Computed values

formula; space group; case; method; remark; result
aluminum nitride (AlN); P63mc; interstitial C at the threading mixed (a+c) dislocation, slip vector 1/3⟨11-23⟩, slip plane (1-100), line sense [0001], minimum-energy core found, single defect in a cell 10.0 Å long along the line; r2SCAN; -; "distance from C to its nearest atom (in the bulk, charge 0) 1.31 Å; Löwdin charge of C (in the bulk, charge 0) -0.50 e; Hirshfeld moment of C (in the bulk, charge 0) 0.67 μB; relaxation volume (in the bulk, charge 0) 13.1 Å³"
gallium arsenide (GaAs); F-43m; C on Ga's site at the As core of the Lomer edge dislocation, Burgers vector 1/2⟨110⟩, line along ⟨110⟩, glide plane (001), core structure: 5/7 ring, one defect per 16.0 Å of line; r2SCAN; the crystal between the cell's cores is strongly sheared; "distance from C to its nearest atom (in the bulk, charge +1) 2.11 Å; Löwdin charge of C (in the bulk, charge +1) -0.46 e"